| compound | space group | theory | E_mix (ref. ScSCl and ScSeCl, both Pmmn) [meV/atom] |
|---|---|---|---|
| Sc4SeS3Cl4 | Fmm2, No. 42 | r²SCAN+rVV10 | 3.796 |